Task: estimate the r2SCAN result for ZnInAlS4 (I-4).
Answer: ΔHf -1.0 eV atom⁻¹

Q: What does r2SCAN give for tetragonal ordered Hg0.25Zn0.75Te (I-42m)?
A: The G-modulus is 22 GPa and the Young's modulus of elasticity is 57 GPa.

Q: What does Boltzmann equation in r²SCAN give for orthorhombic perovskite YScO3?
A: The wave-like tunneling fraction of the lattice thermal conductivity at 300 K from the Boltzmann transport equation with r2SCAN is 16.43 %, the r2SCAN Boltzmann-transport lattice thermal conductivity anisotropy (highest/lowest direction) at 300 K is 1.12, the r2SCAN BTE phonon thermal conductivity κph in the direction of poorest heat conduction at 300 K is 3.33 W/(m K), the mean fractional phonon linewidth ⟨Γ/ω⟩ at T = 300 K from r²SCAN is 3.4 % and the average lattice thermal conductivity at 300 K from the Boltzmann transport equation with r2SCAN is 3.53 W/(m K).
In experiments on YScO3 (cubic sesquioxide, Ia-3), the thermal conductivity is 4.1 W/(m K) (single crystal, undoped).

Q: What does r2SCAN give for orthorhombic Ba5Al6O14 (Cmc2_1)?
A: The average volume per atom is 15 Å^3/atom.

Task: estimate the r²SCAN+rVV10 with independent particles and HSE06's gap result for rhombohedral CdAl4As4Se (R3m).
Answer: spread in the absorption edge across light polarizations 0.11 eV, high-frequency dielectric constant ε∞ in the independent-particle approximation 7.75, photovoltaic efficiency limit for an absorber thickness of 500 nm 10.5 % and absorption coefficient at 589 nm 0.00 per μm

Task: estimate the HSE06 result for monoclinic AlNbO4 (C2/m).
Answer: theoretical smallest valence-to-conduction band separation at the same k-point 5.47 eV, theoretical band gap in the presence of spin-orbit coupling 5.22 eV, D_calc 4.36 g cm⁻³ and E_hull (compound itself excluded from the hull) -31 meV per atom

Task: estimate the r²SCAN, with independent particles result for perovskite PbRuO3 (Pnma).
Answer: Im(ñ) of the film at 248 nm 1.26 and thin-film refractive index (n) at λ = 248 nm 2.60

Q: What does HSE06 give for monoclinic Cs3SnTe3 (C2/c)?
A: The theoretical energy gap is 1.9 eV.

Task: estimate the r²SCAN+rVV10 result for the (012) surface of Ag2Se (Pnma) (remark: perhaps lowered by a distortion).
Answer: specific surface energy 0.6 J/m²

Task: estimate the r²SCAN+rVV10 result for the (100) surface plane of monoclinic PrGaTe2 (P2_1/m).
Answer: specific surface energy 0.6 J/m²

Q: What does r²SCAN+rVV10 give for tetragonal SrGdBi (I4/mmm)?
A: The theoretical energy gap is 0.0 eV.

Q: What does r2SCAN give for triclinic Ba3Pb2BiO9 (P-1)?
A: The magnetic moment is 0.0 μ_B/atom.

Q: What does r2SCAN give for La3CdO (Pm-3m) (spin-orbit: if heavy)?
A: The electrical resistivity of a square nanowire 8 nm wide at 300 K (r2SCAN, with any SOC correction) is 40.5 μΩ-cm.

Task: estimate the r2SCAN result for ZrPtSi (Pnma).
Answer: magnetic moment 0.0 μ_B/atom

Q: What does HSE06 give for Pb2PtO6 (Pnnm)?
A: The highest principal lattice thermal conductivity at 300 K from the Peierls–Boltzmann equation with the HSE06 hybrid functional is 21.41 W/(m K) and the κL enhancement of the isotopically pure crystal over natural abundance at 300 K in HSE06 is 0.38 %.

Task: estimate the r2SCAN result for tetragonal LaAg8Al4 (I4/mmm).
Answer: K0 97 GPa

Q: What does r²SCANh, of the electrons alone, at long wavelengths give for monoclinic Rb4NaNb5O15 (Pm)?
A: The Δn is 0.227 and the refractive index n is 2.099.

Q: What does r²SCAN+U give for monoclinic Li3Ni4SbO8 (C2/m) (remark: without scattering by spins)?
A: The κL along a at 300 K (BTE, r2SCAN+U) is 3.69 W/(m K), the r2SCAN+U phonon thermal conductivity in the b direction at 300 K from the Boltzmann transport equation is 3.78 W/(m K), the lattice thermal conductivity along the c axis at 300 K (BTE, r2SCAN+U) is 3.24 W/(m K), the lattice thermal conductivity along the most conductive direction at 300 K (BTE, r2SCAN+U) is 4.72 W/(m K) and the κl,avg (300 K, isotopically pure, BTE, r²SCAN+U) is 3.88 W/(m K).

Task: estimate the ensemble Monte Carlo (on r²SCAN's valleys corrected by HSE06) result for rhombohedral K4CdAs2 (R-3m).
Answer: electron velocity roll-off from the peak field Ep to 2E_p 30 %, electron peak velocity v_peak 0.86 10⁷ cm/s, field strength at which the electron drift velocity rises to 90% of its maximum 40 kV/cm, Monte Carlo electron mobility along the field 170 cm2/V·s, field Ep at the maximum of the electron velocity-field characteristic 52 kV/cm and ensemble-averaged electron energy at a field strength of 100 kV/cm 0.627 eV

Task: estimate the r2SCAN result for rhombohedral Na8Si7O18 (R-3m).
Answer: ΔHf -2.7 eV atom⁻¹

Task: estimate the an optimally tuned hybrid (PBE-based, with a spin-orbit correction) result for trigonal CaMg2Sb2 (P-3m1).
Answer: min. direct gap minus Eg (optimally tuned hybrid DFT) 0.72 eV

Task: estimate the r²SCAN+D4 result for monoclinic SiTeSe (P2_1/c).
Answer: G-modulus 7 GPa and Young's modulus of elasticity 17 GPa

Q: What does r2SCAN give for TiN?
A: The root-mean-square Fermi speed ⟨v_F²⟩^(1/2) is 7.40 10⁵ m/s, the a-axis plasma frequency is 7.86 eV, the plasma energy along the b direction is 7.86 eV and the plasma frequency along the c axis is 7.86 eV.

Task: estimate the an index that was given by hand result for orthorhombic Ti3AsN (Cmcm) (gap: HSE06, wavelength: 365, period: 100, width: 30, height: 150) (remark: with an index that was given by hand).
Answer: wire-grid extinction ratio (ER) at λ = 365 nm 22.1 dB, transmittance of the wire-grid polariser at a wavelength of 365 nm 66 %, thin-film refractive index (n) at λ = 365 nm 2.52 and Im(ñ) of the film at 365 nm 1.82